## Mg3Pd3As4 (magnesium palladium arsenide) (R3m, no. 160), on the lattice of Mg3Ni3As4
PBE results
remark: doubtful
density of states within about 0.2 eV of the Fermi level: 0.450 states/eV per atom

## Al2TaNbO8 (aluminum tantalum niobium oxide) (Cm, no. 8), -1.5% biaxial strain in the (001) plane
WC results
volume: 11.6 Å³/atom